transition-state theory on rev-vdW-DF2//r2SCAN+rVV10 gives the reaction Ru(EtCp)2 → C14H17Ru* + H* (by C-H scission; Ru(EtCp)2 = bis(ethylcyclopentadienyl)ruthenium) at a full inhibitor layer of (dimethylamino)dimethyl(octyl)silane (bound by SiMe2(nOct)(NMe2) → SiC12H28N* + ½ H2; 1.3 per nm²), less one molecule per cell, on pristine Cu(111) (1.48 nm² supercell, gas pressure 10 Pa) (remark: not checked against measurements; with estimated vibrations) a Arrhenius activation energy of the reaction from the adsorbed state (250 °C) of 1.41 eV, a log10 of the rate constant of the reaction from the adsorbed state in s⁻¹ (250 °C) of 0.3, a log10 of the reverse rate constant in s⁻¹ (250 °C) of 3.2 and a log10 of the reaction probability per collision (250 °C) of -7.5.
transition-state theory on optB88-vdW//r2SCAN+rVV10 predicts that the reaction MoCl5 → MoCl4* + Cl* at a full inhibitor layer of isopropanol (bound by iPrOH → C3H7O* + ½ H2; 5.0 per nm²) on pristine (100) surface of TiN (1.78 nm² supercell, gas pressure 10 Pa) (remark: not checked against measurements; each molecule is taken to wait as the bound ion; from a constrained structure, not a true saddle; the adsorbed precursor is ionized, so this holds only at about one per cell; with estimated vibrations) has a Arrhenius activation energy of the reaction from the adsorbed state (400 °C) of 0.46 eV, a log10 of the rate constant of the reaction from the adsorbed state in s⁻¹ (400 °C) of 7.3 and a log10 of the forward rate per site in s⁻¹, ignoring the reverse reaction (400 °C) of 4.1.
transition-state theory on ωB97M-V//r2SCAN+rVV10 predicts that the reaction O-H* + InMe3 → O-InMe2* + CH4 (InMe3 = trimethylindium) at a full inhibitor layer of aniline (bound by aniline + OH* → C6H6N* + H2O; 4.2 per nm²), less one molecule per cell, on amorphous HfO2 with 6.7 OH per nm² (1.19 nm² cell, gas at 10 Pa) (remark: not checked against measurements; one patch of a glass that a learned potential made; with estimated vibrations) has a Arrhenius activation energy of the reaction from the adsorbed state (250 °C) of 0.42 eV, a log10 of the rate constant of the reaction from the adsorbed state in s⁻¹ (250 °C) of 5.6, a log10 of the reverse rate constant in s⁻¹ (250 °C) of -6.8, a Arrhenius activation energy of desorption of the gaseous product (250 °C) of 0.11 eV, a log10 of the rate constant of desorption of the gaseous product in s⁻¹ (250 °C) of 11.9 and a log10 of the reaction probability per collision (250 °C) of -3.4.
transition-state theory on rev-vdW-DF2//r2SCAN+rVV10 predicts that the reaction Ru(tmm)(CO)3 → C7H5O3Ru* + H* (by C-H scission; Ru(tmm)(CO)3 = tricarbonyl(trimethylenemethane)ruthenium) at a full inhibitor layer of ethanol (bound by EtOH → C2H5O* + ½ H2; 6.7 per nm²) on pristine W(110) (1.48 nm² supercell, gas pressure 10 Pa) (remark: not checked against measurements; from a constrained structure, not a true saddle; the inhibitors move aside, over an unknown barrier; the top may be a constrained point on the way into the layer; with estimated vibrations) has a Arrhenius activation energy of the reaction from the adsorbed state (250 °C) of 2.83 eV, a log10 of the rate constant of the reaction from the adsorbed state in s⁻¹ (250 °C) of -16.9, a log10 of the reverse rate constant in s⁻¹ (250 °C) of 3.8 and a log10 of the reaction probability per collision (250 °C) of -32.3.